r²SCAN gives Si2Ge3C3 (Cm) a volume of 13.6 Å³/atom.
HSE predicts that neutral interstitial carbon (C_i) in C5Ta2Ti2W (R3m, #160) (calculated in a cell of 40 atoms) has a density of states within about 0.4 eV of the Fermi level of 0.178 states/eV per atom.
GFN1-xTB (tight binding) gives silver zinc iodide (Pmn2_1, #31) a computed widest gap near the Fermi level of 2.950 eV and a computed gap between filled and empty levels of 2.950 eV.
HSE gives Al5Co2Ni2Ru (Cm, #8) a density of states within about 0.2 eV of the Fermi level of 0.171 states/eV per atom, a spin polarisation near the Fermi level of 10.79 % and a largest spin moment on one atom of 1.485 μB.
r²SCAN predicts that a niobium substitutional on titanium (Nb_Ti) in Pt7Ti (C2/m, #12) (site fraction 1/4) has a substitution energy of 0.88 eV.
GGA-PBEsol predicts that Lu substituting for Ba (6-fold site) in Ba3MoO6 (C2/m) (1 in 12) (remark: doubtful: the moment doesn't fit the electron count, so bands are partly filled on this k-mesh) has a net spin moment of the cell of 0.778 μB and a largest spin moment on one atom of 0.190 μB.
optPBE-vdW predicts that a neutral missing carbon atom (v_C) in C2Mo3N2Nb (P-6m2, #187) (vs. pure elements, 32 atoms/cell) (remark: doubtful: it includes the strain energy of another functional's geometry) has a formation energy of 1.80 eV.
BEEF-vdW predicts that the (110) surface of SiGe (Fmmm) (12.7 Å film, hydrogen-capped) has an electron affinity of 4.04 eV.
TM gives CsSe3Sn (100) (P-1, #2) (film 17.7 angstroms in thickness) a computed smallest direct gap of 1.426 eV.
PET-OMat-S (machine-learned potential) gives neutral iridium on the lanthanum site (Ir_La) in CoIrLaP2 (I-4m2, #119) (vs. pure elements, 25 atoms/cell) a formation energy of 3.88 eV.
EAM (force field) predicts that the (110) surface of FeCo2Al3 (P4/mmm) (8.0 Å film) has a surface energy of 1.17 J/m2.
r²SCAN gives PtPdSi (P4/nmm) a lattice constant a of 3.817 Å and a lattice constant c of 6.198 Å.